Within HSE, Fe4MgO16P4 (P-1) is found to have a computed band gap of 1.27 eV.